Calculated properties

[DFT (LDA)] KNO2 in #5 (remark: doubtful): mh* (harmonic average over directions) = 4.772 m_0
[DFT-HSE06] HfO2 in #29: calculated band-gap energy = 6.05 eV; vs measured: HfO2 (phase not stated): band gap 5.6 eV (approximate, gate dielectric)
[LDA (VWN)] Hf3NbN4 in #25: average DOS within approximately ±0.2 eV of the Fermi level = 0.587 states/eV per atom
[DFT-PBEsol] GaBAsSb in #25, at 1.5 GPa: average DOS within approximately ±0.2 eV of the Fermi level = 0.063 states/eV per atom